Computed values

Formula, System, Theory, Shortest C_ads–Ta_surf bond distance [angstrom]
CO on unpassivated TaC(100), "coverage 0.78 per nm², intact", vdW-DF2, 2.20